DFT results

Task: estimate the RPBE on rescaled rev-vdW-DF2 geometries result for Ta in place of one Si atom in the top plane of the Si-terminated hexagonal MoSi2(10-11) surface (remark: the same calculation in rev-vdW-DF2 missed its lab check on pure metals).
Answer: substitution energy (Ta taken from solid Ta, Si returned to solid Si) 1.09 eV and segregation energy (from the like site 4.5 Å deep, negative if this site is favored) -0.61 eV